the Co-Pt-Sn compound CoPt2Sn4 (space group R-3m) was studied in r2SCAN, where its volume per atom equals 20.5 Å³ per atom.
the thallium plutonium oxide TlPuO (space group P4/nmm) was studied in r2SCAN, where its volume per atom equals 22.0 Å³ per atom.
Within r2SCAN, the Pt-Ga-Sn compound Pt9Ga2Sn (space group P4/mmm) is found to have a volume per atom of 15.4 Å³ per atom.
Bi1 Sb3 Te4 Y8 (space group R-3m) was studied in r2SCAN+rVV10, where its volume per atom equals 29.5 Å³ per atom.